Ta$_{2}$S (#129)
functional: r2SCAN
formation enthalpy: -0.68 eV per atom

HfMn (#221)
functional: r2SCAN
formation enthalpy: 0.00 eV per atom

SrCaSn$_{2}$Se$_{2}$S$_{2}$ (#139)
functional: r2SCAN
formation enthalpy: -1.40 eV per atom

Zn$_{16}$S$_{17}$ (#5)
functional: HSE06
formation enthalpy: -0.88 eV per atom